First-principles data

[HSE] C_i near the SiO2/4H-SiC interface, polar (0001) and (000-1) faces, amorphous SiO2 on 4H-SiC(000-1) (C face), interface no. 2, 2.2 Å from the interface into the SiO2, coordinated by 2 O + 1 Si at q = +2 and by 1 O + 2 Si at q = -2 (remark: one site in one model; a metastable level; includes a wider rearrangement of the stack; this method missed its lab check): position of the +2/+1 charge transition level relative to the valence-band maximum of 4H-SiC = 0.77 eV, energy of the 4H-SiC CBM above the +2/+1 transition level = 2.36 eV, Fermi level above the amorphous SiO2 VBM at which charge states +2 and +1 have equal formation energy = 3.04 eV, Ec − E(+2/+1), amorphous SiO2 = 4.43 eV, position of the +1/0 charge transition level relative to the valence-band maximum of 4H-SiC = 0.69 eV, energy of the 4H-SiC CBM above the +1/0 transition level = 2.45 eV